DFT results

| Formula | Space group | Case | Theory | Voronoi spin population of the atom [electrons] | d-projected spin magnetization within the atom's PAW sphere [electrons] |
|---|---|---|---|---|---|
| ordered Hf0.5Zr0.5O2 | Pc | complex of a nitrogen substitutional on oxygen and a scandium substitutional on hafnium, polar orthorhombic phase, Hf and Zr in alternate (001) planes, charge +3, spin 1/2, on the O site with 2 Hf and 1 Zr at a mean 2.11 Å, about C1 symmetry, nucleus: Hf with 6 O at 2.05 to 2.23 Å and 1 N at 2.30 Å, 2.3 Å from the atom with the most spin | HSE06 hybrid DFT | 0.002 | 0.002 |